First-principles data

YZr2Co2 (I4/mmm) by r2SCAN => Bader volume averaged over Y sites 17.1 Å³, Bader volume averaged over Zr sites 17.0 Å³, Bader volume averaged over Co sites 23.3 Å³
trigonal LuF$_3$ (#164) by r2SCAN => 5d-projected electron count per Lu site in the occupied bands 0.9, occupied Lu 5d band center relative to the valence band maximum -3.12 eV, 4f-projected electron count per Lu site in the occupied bands 14, occupied Lu 4f band center relative to the valence band maximum -0.74 eV, 2p-projected electron count per F site in the occupied bands 5.6, occupied F 2p band center relative to the valence band maximum -2.34 eV
trigonal ScMgCsBr$_6$ (#149) by r2SCAN+rVV10 => in-plane (ab) hole effective mass 2.2 m₀
triclinic MnFe$_3$Sb$_2$P$_6$O$_{24}$ (#1) by r2SCAN+U => absolute difference between majority- and minority-spin VBM energies 0.23 eV, energy separation between the spin-up and spin-down conduction band minima 0.53 eV
triclinic Mg$_3$Fe$_3$P$_4$O$_{16}$ (#1) by r2SCAN+U => μ$_{0M}$ 0.14 T
Nb3Ni2Pt3 (Immm) by r2SCAN => 4d-projected electron count per Nb site in the occupied bands 4.3, centroid of the occupied Nb 4d PDOS (E$_F$ = 0) -2.74 eV, 3d-projected electron count per Ni site in the occupied bands 8.8, centroid of the occupied Ni 3d PDOS (E$_F$ = 0) -2.02 eV, 5d-projected electron count per Pt site in the occupied bands 8.8, centroid of the occupied Pt 5d PDOS (E$_F$ = 0) -4.10 eV
hexagonal BiSr$_3$Na$_3$Sb$_2$ (#189) by r2SCAN shifted to the HSE06 gap + SOC => long-wavelength index of refraction 2.99, high-frequency dielectric constant 8.95, refractive index at 589 nm 3.87, long-wavelength Δn 0.037, optical anisotropy Δn (589 nm) 0.590, threshold energy for direct absorption of 1 per micrometer 1.35 eV
monoclinic RhCo$_3$Sb$_4$ (#10) by r2SCAN => DOS(E$_F$) (with SOC) 0.50 per eV per atom